First-principles data

1. Na2AuInCl6 [P1]: r2SCAN+rVV10 minimum gold–chlorine bond distance d_min 2.29 Å, minimum indium–chlorine bond distance d_min 2.47 Å, minimum sodium–chlorine bond distance d_min 2.72 Å
2. KYMgCl6 [P-31c, trigonal]: r2SCAN+rVV10 minimum magnesium–chlorine bond distance d_min 2.51 Å, minimum yttrium–chlorine bond distance d_min 2.64 Å, minimum potassium–chlorine bond distance d_min 3.08 Å
3. YSc4Mg2 [Cmmm, orthorhombic]: r2SCAN NN Mg–Mg separation 2.95 Å, minimum scandium–magnesium bond distance d_min 3.10 Å, NN Sc–Sc separation 3.27 Å, NN Y–Y separation 3.27 Å
4. In [R-3m, rhombohedral]: r2SCAN NN In–In separation 3.33 Å
5. C26H18Mn4N20O10 [P-1, triclinic]: r2SCAN+rVV10 minimum manganese–oxygen bond distance d_min 2.02 Å
6. Ge3Si13 [P1]: r2SCAN NN Si–Si separation 2.35 Å, minimum germanium–silicon bond distance d_min 2.39 Å
7. ordered Hf2In0.5Al0.5C [P-6m2, hexagonal]: r2SCAN minimum hafnium–carbon bond distance d_min 2.25 Å, minimum hafnium–aluminum bond distance d_min 3.00 Å, minimum hafnium–indium bond distance d_min 3.13 Å
8. ScMnC2 [P63/mmc, hexagonal]: r2SCAN NN C–C separation 1.49 Å, minimum manganese–carbon bond distance d_min 2.06 Å, minimum scandium–carbon bond distance d_min 2.42 Å
9. Ba2Pd4ZnSb3 [P-4m2, tetragonal]: r2SCAN minimum palladium–antimony bond distance d_min 2.66 Å, minimum palladium–zinc bond distance d_min 2.66 Å, minimum barium–palladium bond distance d_min 3.54 Å
10. Na2Ti2As2O [I4/mmm, tetragonal]: r2SCAN minimum titanium–oxygen bond distance d_min 2.03 Å, minimum titanium–arsenic bond distance d_min 2.71 Å, minimum sodium–oxygen bond distance d_min 2.76 Å
11. Sc5Sn2As [I4/mcm, tetragonal]: r2SCAN minimum scandium–tin bond distance d_min 2.88 Å, minimum scandium–arsenic bond distance d_min 3.06 Å
12. ordered W0.2Mo0.8 [C2/m, monoclinic]: r2SCAN NN Mo–Mo separation 2.73 Å, NN W–W separation 2.73 Å
13. Cu4Al [P213, cubic]: r2SCAN minimum copper–aluminum bond distance d_min 2.36 Å, NN Cu–Cu separation 2.51 Å
14. C12H11N5O [P21, monoclinic]: r2SCAN+rVV10 minimum hydrogen–nitrogen bond distance d_min 1.01 Å, minimum carbon–hydrogen bond distance d_min 1.08 Å, minimum carbon–nitrogen bond distance d_min 1.16 Å, minimum oxygen–nitrogen bond distance d_min 1.38 Å, NN C–C separation 1.39 Å
15. AuS2O6F2 [P-1, triclinic]: r2SCAN+rVV10 minimum sulfur–oxygen bond distance d_min 1.42 Å, minimum sulfur–fluorine bond distance d_min 1.56 Å, minimum gold–oxygen bond distance d_min 2.14 Å
16. C10H15CaNO9P2 [P-1, triclinic]: r2SCAN+rVV10 minimum oxygen–hydrogen bond distance d_min 0.98 Å, minimum nitrogen–hydrogen bond distance d_min 1.03 Å, minimum carbon–hydrogen bond distance d_min 1.08 Å, minimum carbon–oxygen bond distance d_min 1.23 Å, NN C–C separation 1.38 Å, minimum phosphorus–oxygen bond distance d_min 1.50 Å